Computed values

We ran PBEsol on a neutral selenium vacancy (site 3 of 4) in a sheet of Nb3ReSe8 (supercell of 36 atoms) and found that its electronic DOS in a window of about ±0.4 eV centered on the Fermi energy is 0.402 states/eV per atom, its cell spin magnetic moment is 0.000 μB and its largest local magnetic moment (spin contribution) is 0.000 μB.

When MnAlSi (#107) is calculated with LDA, the calculated widest gap in the density of states around EF is 0.461 eV and the calculated highest occupied to lowest unoccupied eigenvalue gap is 0.461 eV.

When a 2D sheet of MnS2O6F2 (manganese(II) fluorosulfate) (#147) (layer count 3) is calculated with HSE06+D3(BJ), the directional harmonic mean hole mass ⟨1/mh*⟩⁻¹ is 3.277 mₑ and the largest local magnetic moment (spin contribution) is 4.479 μB.

We ran PET-OMat-S (machine-learned potential) on a neutral ruthenium-on-zinc antisite defect in RuNi6Zn (#123) (32 atoms per supercell, pure elements as reference) and found that its ΔEf is 1.28 eV.

When MgHg2Se3 (#44) is calculated with SevenNet-0 (machine-learned potential), the atomic volume is 29.6 Å3/atom.

We ran HSE06 on the (11-20) surface of LaYGeSe (R3m) (4.2 Å film) and found that its calculated Eg is 0.92 eV.

We ran r2SCAN on Pb substituting for Sb in SrZn3Sb3 (R-3) (1 in 12) and found that its unit-cell edge length a is 7.536 angstrom, its c is 24.13 angstrom, its mean distance between the dopant and its 4 nearest neighbours is 2.854 angstrom and its relative variation of the volume per atom is 0.207 %.

When La3GaO (P4/mmm) is calculated with PBEsol, the atomic volume is 23.2 Å3/atom.

We ran PBEsol on a ruthenium-for-tin substitution in Fe3Sn (#194) (1 out of 6) (remark: doubtful) and found that its unit-cell edge length a is 5.289 angstrom, its c is 4.215 angstrom, its mean distance between the dopant and its 12 nearest neighbours is 2.595 angstrom and its relative variation of the volume per atom is -3.305 %.

When Sr2Ag6In (#164) is calculated with r2SCAN, the atomic volume is 23.2 Å3/atom.

When a (010) slab of EuH2 (europium dihydride) (#62) (7.3 Å thick) is calculated with HSE06, the net magnetization is 2.33 μB per atom.

We ran PBEsol on a barium-for-yttrium substitution in β-YPS (1 out of 6) and found that its cell spin magnetic moment is 0.986 μB and its largest local magnetic moment (spin contribution) is 0.123 μB.

When W2MoSiC4 (#156) is calculated with HISS+SOC, the electronic DOS in a window of about ±0.4 eV centered on the Fermi energy is 0.349 states/eV per atom.

When Cd3Zn3S4Te2 (#156) is calculated with RS-DDH, the calculated widest gap in the density of states around EF is 1.455 eV and the calculated highest occupied to lowest unoccupied eigenvalue gap is 1.455 eV.

When Ga substituting for B in LaMn2BSi2 (P4/mmm) (1 in 4) is calculated with r2SCAN (remark: doubtful: the cells may be in different spin or electronic states, so their differences needn't come from the stated change), the electronic DOS in a window of about ±0.4 eV centered on the Fermi energy is 0.392 states/eV per atom, the spin polarisation near the Fermi level is -20.76 %, the cell spin magnetic moment is 21.85 μB and the largest local magnetic moment (spin contribution) is 3.013 μB.

When Ni substituting for Cd in cinnabar-type CdTe (P3121) (1 in 12) is calculated with SevenNet-0 (machine-learned potential) (remark: doubtful), the energy of substitution is 1.08 eV.